DFT results

Calculations on the etch step *Hf + *OH + HBr(g) → *Hf-Br + H2O(g) (HBr turning OH into H2O) on aminated monoclinic-phase HfO2(001) whose surface holds 3.8 bridging NH2 and 3.8 bridging OH per nm² (1.06 nm² cell) with rev-vdW-DF2//r2SCAN+rVV10 (remark: not checked against measurements; other bonds change too; the surface is metastable, as it has a lower form) yield a ΔE_rxn (separated reactants → separated products) of 0.74 eV, a ΔE_rxn (separated reactants → adsorbed products, before desorption) of -1.27 eV and an E_des of the gaseous product of 2.01 eV.
With optB88-vdW//rev-vdW-DF2, we obtain for CH2CH* dissociation into CH2C* + H* on ScSi(010) (Sc/Si termination, c < a < b setting) (remark: not checked against measurements) a ΔE of reaction with adsorbates at infinite separation of 0.12 eV.